| compound | system | functional | remark | surface reaction barrier from the adsorbed reactant, E_act [eV] | ΔETS with reactants at infinite separation as reference [eV] | reverse barrier height Eb,rev [eV] | overall reaction barrier, maximum energy rise from any state to a subsequent state [eV] |
|---|---|---|---|---|---|---|---|
| α-cristobalite SiO2(101) terminated by 4.9 non-geminal single silanol groups per nm² | reaction O-SiHMe2* + O3 → O-SiHMe(OOOMe)* (oxidant's insertion; following O-H* + SiH2Me2 → O-SiHMe2* + H2; the grafted Si is bonded to one O of the surface), surface cell area 1.63 nm² | r²SCAN+rVV10 | not checked against measurements; a lower path may exist; a spin crossing wasn't calculated; one determinant describes ozone poorly; other bonds change too | 0.83 | 0.46 | 3.56 | 0.83 |